First-principles data

orthorhombic Rh2Co2NiPtAl6 (space group Imm2, No. 44) by r²SCAN (remark: doubtful: it includes the strain energy of another functional's geometry) => enthalpy of mixing ΔH_mix from the Immm end members RhCoNiAl3 and RhCoPtAl3 -10.74 meV per atom